Simulation summary

## β-gallium oxide, V_O, oxygen site having 3 gallium neighbours, mean distance 1.91 Å, excess of spin-up over spin-down worth 0 μB at charge +2 and 1 μB at charge +1, charge +2 relaxed to a metastable form
DD-r²SCAN + one-dimensional multiphonon theory with HSE06 coupling results
remark: one charge is never the lowest (negative U); one vibration describes it poorly; from an extrapolated curve; other routes probably dominate; near or past the s-wave limit, so it only shows fast capture; such values missed their lab check badly, and real capture can be far faster
direct MPE electron capture cross section at 300 K (initial charge +2): 3.6e-12 cm²

## an adlayer of CH3O on Al/Ni-terminated NiAl(110), 0.94 nm² cell
rev-vdW-DF2 results
remark: the surface itself rearranges
electron work function at a surface coverage of 8.5 nm⁻²: 2.83 eV
mean net charge per adsorbate from Bader analysis, coverage 8.5 per nm²: -0.87 e
electron work function at a surface coverage of 9.6 nm⁻²: 2.76 eV
mean net charge per adsorbate from Bader analysis, coverage 9.6 per nm²: -0.86 e

## aqueous equilibrium [WO2F(OH)2(H2O)]⁻ ⇌ [WO3F(OH)]²⁻ + H2O + H⁺
r²SCAN-D4/SMD//B3LYP-D4 with no outer waters and a literature proton hydration energy results
remark: the same calculation in ωB97M-V/SMD missed its lab check; the method's mean absolute error on like measurements is 4.0 log units
acidity constant pK_a at 25 °C: 10.6

## monoclinic hafnium oxide [P2₁/c, No. 14], C_O–C_O center, charge -1, spin 1/2, on the O site with 4 Hf at a mean 2.20 Å and the O site with 3 Hf at a mean 2.08 Å, about C1 symmetry, nucleus: Hf with 6 O at 2.07 to 2.27 Å and 1 C at 2.35 Å, 3.7 Å from the atom with the most spin
HSE06 results
remark: hardly checked against measurements for such a metal; the orbital term is left out, and may be large; the isotropic part lacks core polarization
isotropic component of the ¹⁷⁷Hf hyperfine tensor: 20.9 MHz
¹⁷⁷Hf anisotropic hyperfine parameter b (A∥ = a + 2b): 4.20 MHz